Calculated properties

formula, space group, method, result
PbMgAsO₄F, C2/c, HSE06, avg. distance from F to its 2 NNs 1.921 Å
Pb2Mg2As2O8ClF, C2, HSE06, avg. distance from F to its 2 NNs 1.896 Å; avg. distance from Cl to its 2 NNs 2.304 Å